## HfS2 (P63/mmc)
r²SCAN+rVV10 results
formation energy per atom: -1.56 eV per atom